Calculated properties

Calculations on cubic CoFe15 (space group Pm-3m, No. 221) with DFT (PBEsol) yield an a-axis lattice constant of 5.594 angstrom, a ρ of 8.503 g cm⁻³, a mean distance to the closest neighbouring atom of 2.421 angstrom, a shortest Fe–X distance (X in the first shell) of 2.420 angstrom and a longest Fe bond length in the first coordination shell of 2.425 angstrom.

Calculations on monoclinic VNbRu2N4 (space group Cm, No. 8) ((001)-plane biaxial strain: +2.4%) with PET-OMAD-S (machine-learned potential) yield a cell volume per atom of 9.9 Å3/atom.

With PET-OMat-S (machine-learned potential), we obtain for monoclinic GaSc5N6 (space group C2/m, No. 12) a lowest optical phonon frequency at Γ (imaginary shown as negative) of 80.14 cm-1.

Calculations on hexagonal tungsten monocarbide (space group P-6m2, No. 187) (under +2.4% shear between [1-100] and [11-20]) with SevenNet-0 (machine-learned potential) yield a lowest optical phonon frequency at Γ (imaginary shown as negative) of 400.0 cm-1.

With GFN1-xTB (tight binding), we obtain for trigonal Al2GaAs3 (space group P3m1, No. 156) a cell volume per atom of 22.4 Å3/atom.

With PBE+D3(BJ), we obtain for InBAlAs3 (space group Cm) a ΔE_f of -0.06 eV atom⁻¹.

With GW (G0W0 from PBE), we obtain for T2-Al2MgC2 ((0001)-plane biaxial strain: -1.2%) a calculated minimum direct energy gap of 3.799 eV.

Calculations on monoclinic Zn3CdO4 (space group Cm, No. 8) (P = 8 GPa) with MACE-MPA-0 (machine-learned potential) yield a cell volume per atom of 12.7 Å3/atom.